First-principles data

Within DFT-r2SCAN, SrMg6Ag6 in Immm is found to have an interband ε2 (0.5 eV) of 140, an interband ε2 (0.75 eV) of 69, an interband ε2 (1 eV) of 35, an interband ε2 (1.25 eV) of 18, an interband ε2 (1.5 eV) of 10 and an interband ε2 (2 eV) of 5.3.
Pt5InTe in P4/mmm was studied in DFT-r2SCAN, where its interband ε2 (3 eV) equals 13 and its interband ε2 (5 eV) equals 6.6.
Sn2IrCa2 in C2/m was studied in DFT-r2SCAN, where its interband ε2 (3 eV) equals 8.9 and its interband ε2 (5 eV) equals 6.6.
Within DFT-r2SCAN, IrY2As in Amm2 is found to have an interband ε2 (0.5 eV) of 21, an interband ε2 (0.75 eV) of 28, an interband ε2 (1 eV) of 29, an interband ε2 (1.25 eV) of 27, an interband ε2 (1.5 eV) of 16 and an interband ε2 (2 eV) of 15.